DFT results

compound	space group	system	functional	volume [Å³/atom]
chromium nickel fluoride (CrNiF6)	R-3, rhombohedral	under biaxial strain of -1% in the (0001) plane	PBEsol	11
molybdenum chromium carbide (Mo2Cr2C3)	C2/m, monoclinic	uniaxially strained by -0.75% along [010]	SevenNet-l3i5 (machine-learned potential)	11
MnFe8Pt3Pd4 intermetallic	P4mm, tetragonal	-	PBEsol	13
magnesium tin sulfide (Mg2SnS4)	P-3m1, trigonal	-	PBEsol	21
ordered In0.5Ga0.5Se	Imma, orthorhombic	-	PBEsol	22
TiSb3P	Pm, monoclinic	uniaxially strained by +2% along [010]	LDA	23
Sc4BAs2	I4/mmm, tetragonal	-	WC	19
Cd5Hg3S8	P3m1	-1.6% biaxial strain in the (11-20) plane	PET-OMat-S+D3(BJ) (machine-learned potential)	25